DFT results

PBE+D3(BJ) predicts that monoclinic sodium hydroxide(010) surface (film 6.7 angstroms in thickness) has an E_vac − E_VBM of 4.1 eV. DFT-PBE gives W2Si3C5 (space group P3m1) a formation energy from the elements of 0.2 eV per atom. DFT-PBE gives the (101) surface of Bi2O2Se (space group I4/mmm) (7.5 Å film) a surface energy γ of 0.3 J m⁻². PBE0@PBE predicts that MoSeTe (space group P-6m2) (remark: doubtful: the step to a band edge, which was taken from another method's bands, may not hold here) has a theoretical width of the largest electronic gap close to EF of 1.734 eV and a theoretical HOMO-LUMO gap of 1.734 eV. DFT-PBE predicts that a neutral Ti vacancy defect in Al3TiO6 (space group R3) (40-atom supercell, referenced to the pure elements) (remark: doubtful: it includes the strain energy of another functional's geometry) has an energy of formation of 1.1 eV. PET-OMat-S (machine-learned potential) predicts that a neutral Sb vacancy defect in anti-Th3P4-type La4Sb3 (La-rich case, periodic cell with 28 atoms) has an energy of formation of 0.8 eV. hybrid DFT (HSE06) gives a two-dimensional crystal of Hf4SeS3Te4 (remark: doubtful) an electron affinity χ of 4.6 eV. DFT-PBE gives the (110) surface of TaVRu2 (space group P4/mmm) (8.3 Å film) an electron work function of 4.7 eV. DFT-PBE gives BaNi2As2 (space group C2/m) a minimum interatomic distance of 2.355 Å. DFT (r2SCAN) gives 2H-SiC (space group P63mc) (under -0.75% of biaxial strain in the (0001) plane) a theoretical width of the largest electronic gap close to EF of 2.539 eV and a theoretical HOMO-LUMO gap of 2.539 eV. As measured, unstrained SiC (2H, P63mc) has a band gap of 3.3 eV (indirect). PBE+D3(BJ) predicts that Cl substituting for S (site 1 of 4) in Mo3ReS8 (space group Pmm2) (6.25% Cl) has an average DOS within approximately ±0.4 eV of the Fermi level of 0.373 states/eV per atom. PBE+U predicts that Co2InLi3O6 (space group C2/m) has a directional harmonic mean hole mass ⟨1/mh*⟩⁻¹ of 1.726 m0, an ω_max(Γ) of the simulation cell of 563.8 cm^-1 and a ΔE_mix vs. R-3m LiCoO2 and R-3m LiInO2 of 50.47 meV per atom.